Relaxed structures from a DFT study of La on Al's site in ScAl7N8 (Cm)

They can include metastable forms and reference structures, such as a clean host or a free molecule. Learned potentials proposed many of the starting structures, and made any amorphous part.

A periodic cell (Al27LaN32Sc4), relaxed in r2SCAN with forces of up to 0.22 eV/Å left:
64
Lattice="-5.0116 6.3218 5.4805 5.0116 6.3218 -5.4805 -5.0257 6.3218 -5.484" pbc="T T T"
Al 0.148 11.012 -8.236
Al -2.543 9.406 -7.358
N -0.649 9.518 -7.422
La -2.451 12.644 -7.332
N -0.082 12.644 -7.283
Al 0.03 6.322 -5.467
Sc 4.973 6.323 -5.476
Al -4.99 9.481 -5.458
N -3.041 9.507 -5.485
Sc -0.021 9.509 -5.487
N 2.047 9.543 -5.533
Al -4.99 15.808 -5.458
N -3.041 15.783 -5.485
N 1.986 6.322 -5.439
N -3.152 12.645 -5.142
N -0.618 7.814 -4.561
Al -2.47 7.891 -4.594
Al 2.531 7.996 -4.607
N -5.613 7.995 -4.473
N -5.617 10.919 -4.458
N -0.598 11.184 -4.492
N -5.617 14.37 -4.458
N -5.613 17.294 -4.473
Al -2.503 11.069 -4.445
Al -2.503 14.22 -4.445
N 1.785 4.446 -2.922
N 1.785 8.2 -2.922
N -2.983 4.693 -2.78
Al -0.053 4.693 -2.789
Al -4.863 7.955 -2.755
N -2.983 7.953 -2.78
Al -0.053 7.952 -2.79
Al -4.992 11.033 -2.715
N -3.096 11.028 -2.654
Al 0.02 11.1 -2.725
Al -4.992 14.256 -2.715
N -3.096 14.261 -2.654
N -0.559 6.323 -1.973
Al -2.532 6.323 -1.872
N -5.66 9.449 -1.941
Al -7.553 9.56 -1.878
N -0.656 12.645 -1.93
N -0.541 3.125 -1.808
Al -2.423 3.164 -1.825
Al -2.421 9.481 -1.826
N -0.54 9.52 -1.808
Al -7.459 12.644 -1.826
N -5.543 12.644 -1.832
Al -2.53 12.645 -1.825
N -2.964 9.423 -0.054
N -2.898 6.323 0.045
Sc -5.032 9.458 -0.007
N -8.005 12.645 -0.02
Al -4.835 6.323 0.076
Sc -0.154 6.323 0.059
Al -2.481 10.971 0.874
Al -7.481 11.076 0.886
N -5.629 11.153 0.92
Al -2.45 4.709 0.967
N -5.61 7.784 0.988
Al -2.45 7.935 0.968
N -3.088 4.812 2.754
N -3.088 7.832 2.754
Al -4.992 7.868 2.755

A periodic cell (Al27LaN32Sc4, charge +2, atomic moments summing to 1.5 μB), relaxed in r2SCAN with forces of up to 0.26 eV/Å left:
64
Lattice="-5.0116 6.3218 5.4805 5.0116 6.3218 -5.4805 -5.0257 6.3218 -5.484" pbc="T T T"
Al 0.14 10.957 -8.253
La -2.506 12.647 -7.498
N -0.653 9.505 -7.412
Al -2.532 9.358 -7.318
N -0.098 12.644 -7.279
Al 0.022 6.322 -5.454
Al -4.997 9.488 -5.453
N -3.047 9.491 -5.472
Sc -0.025 9.498 -5.473
N 2.041 9.548 -5.529
Al -4.997 15.801 -5.453
N -3.046 15.797 -5.472
N 1.983 6.323 -5.42
N -3.048 12.644 -5.286
Al 2.547 8.003 -4.65
Al -2.48 7.882 -4.585
N -0.619 7.81 -4.528
N -5.619 7.993 -4.468
N -5.616 10.938 -4.462
Al -2.489 11.067 -4.471
N -0.596 11.17 -4.485
Al -2.489 14.221 -4.47
N -5.616 14.35 -4.462
N -5.62 17.295 -4.469
N 1.785 4.391 -2.922
N 1.783 8.258 -2.925
Al -0.088 4.678 -2.767
Al -4.869 8.01 -2.773
Al -0.09 7.966 -2.767
N -2.99 4.732 -2.745
N -2.989 7.914 -2.745
Al -4.996 11.048 -2.714
N -3.101 11.037 -2.679
Al 0.013 11.103 -2.719
Al -4.996 14.241 -2.713
N -3.101 14.252 -2.679
N -0.489 6.322 -1.953
N -5.664 9.462 -1.931
N -0.662 12.644 -1.923
Al -2.44 3.148 -1.826
N -0.552 3.123 -1.801
Al -2.444 6.323 -1.847
Al -2.439 9.497 -1.825
N -0.551 9.522 -1.801
Al -7.543 9.611 -1.837
Al -7.455 12.645 -1.82
N -5.542 12.644 -1.814
Al -2.533 12.644 -1.832
N -2.928 6.323 0.013
N -2.971 9.419 -0.048
Sc -5.037 9.468 0.007
N -7.998 12.644 -0.014
Sc -0.028 12.644 -0.005
Al -4.862 6.322 0.134
Sc -0.078 6.322 0.072
Al -2.466 10.964 0.832
Al -7.492 11.085 0.896
Al -2.453 4.721 0.963
N -5.608 7.797 0.995
Al -2.453 7.925 0.963
N -5.631 11.156 0.953
N -3.094 4.818 2.747
N -3.094 7.827 2.748
Al -4.998 7.864 2.762

A periodic cell (Al27LaN32Sc4, charge -2, atomic moments summing to 1 μB), relaxed in r2SCAN with forces of up to 0.38 eV/Å left:
64
Lattice="-5.0116 6.3218 5.4805 5.0116 6.3218 -5.4805 -5.0257 6.3218 -5.484" pbc="T T T"
Al 0.07 11.031 -8.235
Al -2.524 9.411 -7.364
N -0.641 9.499 -7.416
La -2.688 12.648 -7.27
N -0.204 12.645 -7.289
N -3.003 9.498 -5.479
Sc -0.005 9.493 -5.479
Al -4.955 9.552 -5.488
N 2.057 9.562 -5.542
Al -4.954 15.734 -5.489
N -3 15.79 -5.481
Al 0.043 6.322 -5.435
N 2.003 6.323 -5.449
N -3.045 12.643 -4.963
Al -2.47 7.888 -4.575
Al 2.566 8.011 -4.622
N -0.618 7.814 -4.542
N -5.583 8.022 -4.52
N -0.559 11.161 -4.479
N -5.583 17.264 -4.52
N -5.626 10.933 -4.449
Al -2.463 11.054 -4.413
Al -2.463 14.233 -4.413
N -5.627 14.357 -4.448
N 1.8 4.379 -2.984
N 1.796 8.269 -2.987
N -3.049 4.698 -2.782
Al -4.939 7.935 -2.755
N -3.048 7.948 -2.782
Al -0.026 4.692 -2.749
Al -0.028 7.953 -2.748
Al -4.982 11.042 -2.731
Al 0.039 11.096 -2.722
Al -4.982 14.247 -2.73
N -3.093 11.002 -2.627
N -3.093 14.285 -2.627
N -0.678 6.322 -2.074
Al -2.558 6.323 -1.885
N -5.654 9.467 -1.938
Al -7.537 9.558 -1.886
N -0.652 12.644 -1.939
N -0.561 3.106 -1.823
Al -2.436 3.189 -1.827
Al -2.437 9.456 -1.824
N -0.562 9.54 -1.822
Al -7.437 12.645 -1.81
N -5.524 12.644 -1.809
Al -2.531 12.644 -1.846
N -2.957 9.405 -0.06
Al -4.897 6.323 0.045
N -2.95 6.323 0.032
Sc -0.068 6.326 -0.034
Sc -5.019 9.474 -0.001
N -7.999 12.644 -0.012
Sc -0.034 12.643 -0.002
Al -2.447 10.957 0.86
Al -7.481 11.079 0.906
N -5.628 11.152 0.938
Al -2.446 4.732 0.963
N -5.571 7.805 1.002
Al -2.447 7.914 0.964
N -3.074 4.828 2.771
N -3.074 7.819 2.773
Al -4.972 7.871 2.759

A periodic cell (Al27LaN32Sc4, charge -4), relaxed in r2SCAN with forces of up to 0.11 eV/Å left:
64
Lattice="-5.0116 6.3218 5.4805 5.0116 6.3218 -5.4805 -5.0257 6.3218 -5.484" pbc="T T T"
Al 0.031 11.008 -8.261
Al -2.527 9.418 -7.354
N -0.644 9.489 -7.397
La -2.762 12.644 -7.274
N -0.212 12.643 -7.312
N 2.03 9.577 -5.559
Al -4.914 9.7 -5.565
Al -4.914 15.587 -5.565
N -2.992 6.322 -5.466
N 2.018 6.322 -5.456
Sc 4.966 6.322 -5.475
N -2.949 9.475 -5.46
N -2.948 15.812 -5.46
Al 0.056 6.322 -5.368
Sc -0.035 9.474 -5.446
N -3.01 12.644 -4.987
Al 2.597 8.037 -4.65
N -5.558 8.072 -4.566
N -5.558 17.215 -4.566
N -0.601 7.803 -4.48
Al -2.453 7.876 -4.541
N -0.564 11.167 -4.477
N -5.678 10.964 -4.402
Al -2.472 11.052 -4.428
Al -2.472 14.236 -4.428
N -5.678 14.323 -4.402
N 1.827 4.345 -3.031
N 1.827 8.299 -3.031
N -3.102 4.683 -2.783
Al -4.981 7.957 -2.781
N -3.102 7.961 -2.783
Al -5.014 11.057 -2.716
Al 0.018 11.106 -2.721
Al -5.014 14.23 -2.716
Al 0.008 4.691 -2.609
Al 0.008 7.952 -2.609
N -3.128 11.018 -2.639
N -3.128 14.269 -2.64
N -0.815 6.322 -2.083
N -0.621 3.049 -1.857
Al -2.656 6.322 -1.878
Al -7.538 9.547 -1.873
N -5.655 9.477 -1.916
N -0.62 9.595 -1.858
Al -2.546 12.644 -1.851
N -0.672 12.644 -1.938
Al -2.473 3.182 -1.843
Al -2.473 9.462 -1.843
Al -7.449 12.644 -1.779
N -5.539 12.644 -1.754
Sc -0.072 6.322 -0.135
N -2.982 9.389 -0.079
Al -4.939 6.322 0.033
Sc -5.047 9.491 0.035
N -3.011 6.322 0.053
Al -2.414 10.928 0.83
Al -7.464 11.09 0.94
Al -2.477 4.738 0.976
N -5.575 7.798 1.004
Al -2.477 7.906 0.976
N -5.613 11.162 1.001
N -3.097 4.833 2.8
N -3.097 7.811 2.8
Al -4.993 7.859 2.76

A periodic cell (Al27LaN32Sc4, charge -4, atomic moments summing to 1.1 μB), relaxed in r2SCAN with forces of up to 0.29 eV/Å left:
64
Lattice="-5.0116 6.3218 5.4805 5.0116 6.3218 -5.4805 -5.0257 6.3218 -5.484" pbc="T T T"
Al 0.081 11.051 -8.272
N -0.58 9.478 -7.533
Al -2.456 9.443 -7.431
La -2.71 12.647 -7.262
N -0.17 12.614 -7.22
N -2.633 9.729 -5.573
Al -0.043 6.315 -5.473
Sc -4.962 6.511 -5.47
Al -4.899 9.27 -5.471
N 1.933 9.543 -5.545
Sc -0.215 9.554 -5.52
Al -4.964 15.78 -5.485
N -3.008 15.763 -5.48
N -3.047 12.691 -4.952
Al -2.615 7.951 -4.745
N -0.681 7.817 -4.591
Al 2.373 7.979 -4.589
N -5.56 17.314 -4.553
N -5.579 10.781 -4.49
N -5.58 14.337 -4.512
Al -2.369 11.152 -4.402
N -0.479 11.241 -4.4
Al -2.415 14.249 -4.4
N -5.886 7.894 -4.309
N 1.804 4.374 -3.039
N 1.684 8.281 -2.926
N -3.047 4.708 -2.803
N -3.083 7.955 -2.827
Al -0.113 7.965 -2.806
Al -4.962 10.996 -2.766
Al -4.937 14.228 -2.789
Al -0.02 4.703 -2.748
Al -4.994 7.905 -2.714
Al 0.074 11.113 -2.67
N -3.073 11.012 -2.643
N -3.063 14.285 -2.63
N -0.682 6.345 -2.082
Al -2.565 6.334 -1.918
Al -7.535 9.542 -1.876
N -5.648 9.468 -1.888
Al -2.443 9.452 -1.859
N -5.502 12.624 -1.887
N -0.653 12.651 -1.897
Al -2.472 3.202 -1.802
N -0.604 3.161 -1.823
N -0.575 9.54 -1.823
Al -7.403 12.626 -1.85
Al -2.528 12.65 -1.821
N -2.912 9.404 -0.081
N -7.874 12.539 -0.07
Sc -0.073 6.236 -0.035
N -2.885 6.302 0.026
Sc -4.963 9.475 0.035
N -3.116 12.625 0.005
Al -4.834 6.34 0.096
Al -2.418 10.997 0.824
Al -2.427 4.655 0.939
Al -2.394 7.907 0.936
Al -7.463 11.043 0.891
N -5.619 11.132 0.946
N -5.52 7.827 1.056
N -3.017 7.822 2.739
N -3.038 4.806 2.753
Al -4.928 7.904 2.861

A periodic cell (Al27LaN32Sc4, charge -3, atomic moments summing to 0.5 μB), relaxed in r2SCAN with forces of up to 0.40 eV/Å left:
64
Lattice="-5.0116 6.3218 5.4805 5.0116 6.3218 -5.4805 -5.0257 6.3218 -5.484" pbc="T T T"
Al 0.061 11.03 -8.241
Al -2.514 9.413 -7.373
N -0.633 9.489 -7.426
La -2.753 12.625 -7.267
N -0.206 12.637 -7.297
N 2.042 9.57 -5.551
N 2.013 6.325 -5.453
Sc 4.977 6.341 -5.479
N -2.958 9.488 -5.479
Sc -0.023 9.49 -5.48
Al -4.919 9.633 -5.535
Al -4.948 15.716 -5.497
N -2.993 15.793 -5.475
Al 0.054 6.316 -5.41
N -3.038 12.651 -4.947
Al -2.462 7.882 -4.565
Al 2.582 8.029 -4.622
N -0.61 7.808 -4.536
N -5.565 8.061 -4.542
N -0.551 11.162 -4.472
N -5.567 17.263 -4.538
N -5.653 10.937 -4.418
Al -2.458 11.06 -4.423
Al -2.459 14.236 -4.415
N -5.625 14.351 -4.449
N 1.815 4.346 -3.021
N 1.8 8.31 -3.006
N -3.061 4.694 -2.784
Al -4.967 7.937 -2.761
N -3.073 7.952 -2.787
Al 0.001 4.696 -2.668
Al -0.014 7.953 -2.74
Al -4.984 11.042 -2.721
Al 0.041 11.09 -2.716
Al -4.981 14.238 -2.738
N -3.094 11.001 -2.631
N -3.098 14.281 -2.629
N -0.729 6.349 -2.086
Al -2.585 6.327 -1.886
N -5.647 9.473 -1.915
Al -7.527 9.557 -1.881
Al -2.531 12.644 -1.851
N -0.653 12.638 -1.939
N -0.586 3.069 -1.844
Al -2.447 3.186 -1.831
Al -2.441 9.448 -1.835
N -0.569 9.542 -1.827
Al -7.433 12.645 -1.801
N -5.521 12.643 -1.793
Sc -0.066 6.283 -0.064
N -2.947 9.399 -0.071
Al -4.912 6.318 0.033
N -2.967 6.321 0.037
Sc -5.007 9.483 0.026
N -7.995 12.643 -0.006
Al -2.426 10.954 0.846
Al -7.471 11.08 0.917
Al -2.463 4.73 0.972
N -5.566 7.802 0.998
Al -2.441 7.908 0.961
N -5.62 11.154 0.971
N -3.077 4.834 2.788
N -3.071 7.812 2.776
Al -4.972 7.861 2.753

A periodic cell (Al27LaN32Sc4, charge -1, atomic moments summing to 0.5 μB), relaxed in r2SCAN with forces of up to 0.17 eV/Å left:
64
Lattice="-5.0116 6.3218 5.4805 5.0116 6.3218 -5.4805 -5.0257 6.3218 -5.484" pbc="T T T"
Al 0.118 11.024 -8.242
Al -2.538 9.399 -7.38
N -0.649 9.507 -7.447
La -2.572 12.579 -7.276
N -0.163 12.638 -7.289
Sc 4.978 6.341 -5.481
Al -4.956 9.544 -5.488
N -2.999 9.505 -5.49
Sc -0.037 9.514 -5.507
N 2.03 9.546 -5.524
Al -4.984 15.788 -5.463
N -3.035 15.792 -5.476
Al 0.036 6.321 -5.45
N 1.995 6.325 -5.445
N -3.097 12.682 -5.047
N -0.615 7.824 -4.57
Al -2.47 7.892 -4.589
Al 2.544 8.002 -4.596
N -5.598 8.026 -4.5
N -0.582 11.183 -4.486
N -5.595 14.34 -4.485
N -5.595 17.294 -4.502
N -5.65 10.907 -4.421
Al -2.488 11.081 -4.432
Al -2.477 14.251 -4.419
N 1.796 4.397 -2.99
N 1.798 8.196 -2.915
N -3.01 4.702 -2.773
Al -4.917 7.949 -2.752
N -3.029 7.954 -2.79
Al -0.046 7.971 -2.806
Al -0.029 4.705 -2.725
Al -4.991 11.032 -2.704
Al 0.026 11.098 -2.721
Al -4.985 14.244 -2.743
N -3.094 11.02 -2.643
N -3.096 14.279 -2.636
N -0.62 6.376 -2.026
Al -2.542 6.338 -1.882
Al -7.541 9.546 -1.866
N -5.653 9.459 -1.912
N -0.655 12.645 -1.936
N -0.562 3.103 -1.818
Al -2.436 3.176 -1.813
Al -2.427 9.465 -1.836
N -0.543 9.524 -1.819
Al -7.448 12.637 -1.82
N -5.534 12.644 -1.818
Al -2.531 12.652 -1.833
N -2.939 9.407 -0.068
Sc -0.105 6.228 0.007
N -2.923 6.314 0.034
Sc -5.004 9.48 0.021
N -7.999 12.647 -0.017
Al -4.863 6.33 0.057
Al -2.456 10.965 0.846
Al -7.479 11.081 0.901
Al -2.47 4.711 0.978
N -5.586 7.802 0.992
Al -2.426 7.914 0.953
N -5.63 11.162 0.953
N -3.087 4.806 2.775
N -3.076 7.814 2.751
Al -4.98 7.868 2.752

A periodic cell (Al27LaN32Sc4, charge +1, atomic moments summing to 0.7 μB), relaxed in r2SCAN with forces of up to 0.22 eV/Å left:
64
Lattice="-5.0116 6.3218 5.4805 5.0116 6.3218 -5.4805 -5.0257 6.3218 -5.484" pbc="T T T"
Al 0.148 11.016 -8.233
N -0.655 9.528 -7.424
La -2.483 12.531 -7.432
Al -2.529 9.346 -7.329
N -0.158 12.667 -7.277
Al 0.025 6.333 -5.458
Sc 4.986 6.334 -5.471
N -3.037 9.513 -5.486
Sc -0.023 9.518 -5.482
N 2.043 9.537 -5.515
Al -4.988 15.812 -5.455
N -3.047 15.804 -5.473
N 1.985 6.322 -5.423
Al -4.993 9.489 -5.45
N -3.089 12.663 -5.234
Al -2.466 7.894 -4.577
Al 2.546 7.998 -4.599
N -0.604 7.824 -4.535
N -5.61 8.003 -4.47
N -5.608 10.939 -4.462
Al -2.485 11.085 -4.458
N -0.591 11.188 -4.485
Al -2.491 14.236 -4.469
N -5.615 14.37 -4.459
N -5.619 17.302 -4.462
N 1.727 4.324 -2.986
N 1.829 8.169 -2.871
N -2.984 4.716 -2.757
Al -0.133 4.679 -2.784
N -2.995 7.946 -2.769
Al -0.042 7.957 -2.767
Al -4.882 7.972 -2.747
N -3.092 11.043 -2.671
Al -4.989 11.051 -2.715
Al 0.026 11.103 -2.72
Al -4.99 14.259 -2.717
N -3.096 14.26 -2.669
N -0.531 6.319 -1.965
Al -2.507 6.336 -1.858
N -5.649 9.475 -1.936
Al -7.535 9.563 -1.851
N -0.656 12.643 -1.918
N -0.552 3.12 -1.8
Al -2.439 3.155 -1.814
Al -2.427 9.486 -1.84
N -0.54 9.522 -1.805
Al -7.453 12.634 -1.823
N -5.539 12.658 -1.822
Al -2.529 12.651 -1.827
N -2.963 9.412 -0.062
N -2.916 6.321 0.033
Sc -5.034 9.464 -0.008
N -7.994 12.656 -0.016
Al -4.861 6.336 0.082
Sc -0.117 6.335 0.064
Al -2.461 10.962 0.809
Al -7.494 11.086 0.89
N -5.639 11.16 0.927
Al -2.448 4.718 0.968
N -5.606 7.799 0.997
Al -2.449 7.92 0.958
N -3.093 7.82 2.746
N -3.082 4.803 2.757
Al -5 7.861 2.759

A periodic cell (Al27LaN32Sc4), relaxed in r2SCAN with forces of up to 0.23 eV/Å left:
64
Lattice="-5.0116 6.3218 5.4805 5.0116 6.3218 -5.4805 -5.0257 6.3218 -5.484" pbc="T T T"
Al 0.029 11.037 -8.162
N -0.652 9.453 -7.416
Al -2.529 9.473 -7.329
Al -2.472 12.642 -7.312
N -0.556 12.642 -7.292
Al -2.528 15.813 -7.327
La 0.062 6.318 -5.472
N 2.47 6.321 -5.468
N 2.05 9.435 -5.463
Al -4.971 9.469 -5.471
N -3.062 9.514 -5.488
Sc -0.032 9.547 -5.466
N -2.993 12.643 -5.496
Al -4.97 15.815 -5.471
N -3.061 15.771 -5.487
N -5.632 10.93 -4.576
Al -2.49 11.088 -4.553
Al -2.49 14.196 -4.552
N -5.632 14.354 -4.576
Al -2.575 7.945 -4.497
Al 2.686 7.945 -4.505
N -0.619 11.194 -4.501
N -5.49 8.023 -4.443
N -5.491 17.262 -4.444
N -0.746 8.094 -4.312
Al -5.023 11.025 -2.837
Al 0.032 11.068 -2.763
Al -5.023 14.261 -2.837
N -3.104 4.713 -2.656
Al 0.01 4.686 -2.655
N 1.931 4.753 -2.741
Al -4.982 7.926 -2.68
N -3.103 7.928 -2.657
N 1.932 7.889 -2.74
Al 0.01 7.956 -2.657
N -3.096 11.068 -2.728
N -3.096 14.217 -2.727
N -5.692 12.643 -2.198
N -0.612 6.321 -1.958
N -0.533 12.642 -1.997
N -5.663 9.511 -1.935
Al -7.544 12.643 -1.91
Al -2.384 12.642 -1.893
Al -2.451 3.131 -1.805
N -0.542 3.099 -1.779
Al -2.507 6.321 -1.837
Al -2.45 9.511 -1.807
N -0.54 9.542 -1.778
Al -4.987 6.322 0.024
N -3.033 6.321 0.016
Sc -0.036 6.32 0.001
Sc -5.043 9.418 0.014
N -2.962 9.528 0.015
N -7.918 12.643 -0.006
Sc -0.072 12.643 -0.006
Al -2.474 4.709 0.925
Al -2.473 7.933 0.925
N -5.63 7.772 0.98
Al -7.589 11.02 0.985
Al -2.327 11.018 0.974
N -5.76 10.868 1.17
N -3.102 4.718 2.718
Al -4.979 7.895 2.718
N -3.101 7.924 2.718

A periodic cell (Al27LaN32Sc4, charge +2, atomic moments summing to 1.5 μB), relaxed in r2SCAN with forces of up to 0.28 eV/Å left:
64
Lattice="-5.0116 6.3218 5.4805 5.0116 6.3218 -5.4805 -5.0257 6.3218 -5.484" pbc="T T T"
Al 0.017 11.055 -8.156
N -0.647 9.458 -7.41
Al -2.527 9.473 -7.32
Al -2.468 12.643 -7.287
N -0.556 12.643 -7.277
Al -2.526 15.812 -7.32
Sc -4.957 6.321 -5.478
N 2.425 6.321 -5.468
N 2.038 9.439 -5.47
Al -4.974 9.459 -5.486
N -3.052 9.496 -5.472
Sc -0.031 9.557 -5.461
N -3.007 12.643 -5.479
Al -4.974 15.826 -5.485
N -3.051 15.79 -5.472
N -5.642 10.911 -4.577
Al -2.494 11.089 -4.552
Al -2.493 14.196 -4.552
N -5.642 14.374 -4.577
N -5.514 7.984 -4.465
Al -2.548 7.952 -4.475
Al 2.654 7.983 -4.477
N -0.623 11.19 -4.481
N -5.513 17.302 -4.465
N -0.696 8.029 -4.315
Al -4.995 10.965 -2.868
Al -4.995 14.321 -2.868
N -3.111 4.719 -2.669
N 1.939 4.756 -2.721
Al -4.995 7.908 -2.676
N -3.111 7.923 -2.669
N 1.939 7.886 -2.721
N -3.097 11.062 -2.721
Al 0.021 11.055 -2.748
N -3.097 14.224 -2.721
Al 0.031 4.699 -2.634
Al 0.03 7.942 -2.634
N -5.683 12.643 -2.307
Al -7.572 12.642 -1.956
N -0.623 6.321 -1.947
N -5.658 9.505 -1.93
Al -2.399 12.643 -1.943
N -0.547 12.643 -1.94
Al -2.452 3.144 -1.806
N -0.542 3.109 -1.786
Al -2.522 6.321 -1.828
Al -2.451 9.498 -1.806
N -0.541 9.533 -1.785
La -5.072 12.642 -0.097
Al -4.989 6.321 0.039
N -3.037 6.321 0.023
Sc -0.047 6.321 0.016
Sc -5.043 9.407 0.02
N -2.973 9.525 0.011
N -7.824 12.643 -0.026
Al -2.485 4.71 0.92
Al -2.485 7.932 0.921
N -5.634 7.773 1
Al -7.56 11.011 1.005
Al -2.357 10.981 1.003
N -5.707 10.934 1.166
N -3.107 4.718 2.721
Al -4.99 7.908 2.732
N -3.107 7.923 2.721

A periodic cell (Al27LaN32Sc4, charge -2), relaxed in r2SCAN with forces of up to 0.17 eV/Å left:
64
Lattice="-5.0116 6.3218 5.4805 5.0116 6.3218 -5.4805 -5.0257 6.3218 -5.484" pbc="T T T"
Al 0.012 11.052 -8.148
N -0.695 9.509 -7.431
Al -2.548 9.482 -7.319
Al -2.483 12.633 -7.297
N -0.577 12.632 -7.278
Al -2.549 15.782 -7.323
Al -4.976 9.449 -5.457
Sc -0.003 9.363 -5.494
N -3.071 9.488 -5.474
N 2.099 9.463 -5.457
N -2.976 12.634 -5.472
Al -4.972 15.82 -5.46
N -3.067 15.779 -5.475
Sc -5.045 12.634 -5.378
Al -2.569 7.893 -4.484
Al 2.672 7.94 -4.514
N -5.619 10.894 -4.541
Al -2.462 11.054 -4.548
N -0.602 11.135 -4.527
Al -2.461 14.212 -4.548
N -5.622 14.377 -4.547
N -5.493 8.002 -4.437
N -5.492 17.261 -4.434
N -0.79 7.997 -4.246
Al -5.045 10.971 -2.777
Al 0.025 11.037 -2.791
Al -5.043 14.298 -2.788
N 1.914 4.759 -2.734
Al -5.001 7.888 -2.671
N 1.91 7.862 -2.737
N -3.092 11.05 -2.716
N -3.092 14.217 -2.716
N -3.127 4.724 -2.634
Al -0.011 4.719 -2.641
N -3.129 7.898 -2.633
Al -0.015 7.901 -2.645
N -5.751 12.639 -2.301
N -5.712 9.427 -1.959
N -0.512 12.634 -2.037
Al -7.57 12.634 -1.917
Al -2.356 12.632 -1.909
Al -2.441 3.143 -1.798
N -0.533 3.096 -1.768
Al -2.507 6.311 -1.792
N -0.617 6.311 -1.833
Al -2.443 9.482 -1.798
N -0.534 9.527 -1.77
La -4.84 12.628 -0.196
Al -5.006 6.312 0.044
N -2.92 9.488 0.024
Sc -5.023 9.585 -0.021
N -7.969 12.632 -0.031
N -2.448 12.629 0.006
Sc -0.11 12.632 -0.019
N -3.039 6.313 0.054
Al -2.464 4.704 0.946
Al -2.468 7.923 0.945
N -5.613 7.812 0.953
Al -2.336 11.003 0.971
Al -7.576 11.053 0.997
N -5.795 10.946 1.24
N -3.115 4.693 2.727
Al -4.987 7.91 2.69
N -3.115 7.931 2.728

A periodic cell (Al27LaN32Sc4, charge -2, atomic moments summing to 1.1 μB), relaxed in r2SCAN with forces of up to 0.19 eV/Å left:
64
Lattice="-5.0116 6.3218 5.4805 5.0116 6.3218 -5.4805 -5.0257 6.3218 -5.484" pbc="T T T"
Al -0.006 11.041 -8.142
N -0.661 9.457 -7.408
Al -2.527 9.475 -7.323
Al -2.478 12.643 -7.304
N -0.578 12.642 -7.28
Al -2.527 15.81 -7.323
Al -4.989 9.448 -5.464
Sc 0.024 9.367 -5.45
N -3.08 9.495 -5.487
N 2.122 9.5 -5.493
N -2.957 12.642 -5.473
Al -4.988 15.837 -5.463
N -3.08 15.79 -5.487
Sc -5.026 12.642 -5.406
Al 2.619 7.943 -4.558
N -5.611 10.912 -4.567
Al -2.449 11.054 -4.565
Al -2.449 14.231 -4.565
N -5.61 14.373 -4.567
Al -2.606 7.91 -4.488
N -0.582 11.139 -4.543
N -5.525 8.019 -4.424
N -5.525 17.266 -4.424
N -0.838 8.051 -4.207
Al -5.021 11.008 -2.827
Al 0.043 11.051 -2.798
Al -5.02 14.277 -2.826
N 1.926 4.757 -2.73
Al -5.018 7.922 -2.662
N 1.926 7.885 -2.729
N -3.081 11.051 -2.74
N -3.081 14.234 -2.741
N -3.149 4.738 -2.64
Al 0.001 4.714 -2.636
N -3.149 7.904 -2.64
Al 0.002 7.928 -2.636
N -5.705 12.643 -2.283
N -0.51 12.643 -2.062
N -0.61 6.321 -1.856
N -5.672 9.506 -1.927
Al -7.54 12.643 -1.921
Al -2.357 12.643 -1.933
N -0.523 3.092 -1.776
Al -2.431 3.162 -1.823
Al -2.51 6.321 -1.809
Al -2.431 9.479 -1.824
N -0.522 9.549 -1.776
La -4.916 12.647 -0.052
N -2.442 12.642 -0.055
Al -4.988 6.32 0.029
N -3.03 6.321 0.039
N -2.889 9.463 -0.012
Sc -4.987 9.596 0.03
N -7.974 12.643 -0.038
Sc -0.155 12.643 -0.026
Al -2.453 4.719 0.926
N -5.593 7.824 0.937
Al -2.453 7.922 0.926
Al -2.392 11.02 0.922
Al -7.617 11.054 0.992
N -5.849 10.914 1.272
N -3.095 4.71 2.714
Al -4.969 7.913 2.682
N -3.095 7.931 2.713
